Calculated properties

* cubic Ba₈Rh₇ in Pm-3m: r²SCAN net magnetization 0.00 μB/atom
* trigonal KLuHf₂O₆ in P-3m1: GGA-PBE net magnetization 0.00 μB/atom
* hexagonal TaV₂N₂ in P6₃/mmc: r²SCAN net magnetization 0.00 μB/atom
* tetragonal ReRuAl₂ in P4/nmm: r²SCAN net magnetization 0.00 μB/atom
* LiSrAlAs2 in Pmc21: r²SCAN net magnetization 0.00 μB/atom
* tetragonal Cs₂PtH₄ in P4₂/mnm: r²SCAN net magnetization 0.00 μB/atom
* monoclinic K₂NaCrAs₂ in C2/m: r²SCAN net magnetization 0.50 μB/atom
* Na2BeB2O5 in C2/c: r²SCAN+rVV10 net magnetization 0.00 μB/atom
* tetragonal Bi₂ZnB₂O₇ (bismuth zinc oxyborate) in P-42₁m: r²SCAN+rVV10 net magnetization 0.00 μB/atom
* triclinic BiCoF₆ in P-1: HSE net magnetization 0.50 μB/atom
* tetragonal Ba₂CrCd₂Sb₂O₂ in I4/mmm: r²SCAN net magnetization 0.00 μB/atom
* tetragonal V₁₁Pt₅ in P-4m2: GGA-PBE net magnetization 0.00 μB/atom
* monoclinic Na₃AgBi₂O₆ in C2: HSE net magnetization 0.00 μB/atom
* cubic ScCo₂Sb in Fm-3m: GGA-PBE net magnetization 0.50 μB/atom
* tetragonal YbClF in P4/nmm: PBE0 net magnetization 0.00 μB/atom
* tetragonal K₃MnH₅ in I4/mcm: r²SCAN net magnetization 0.00 μB/atom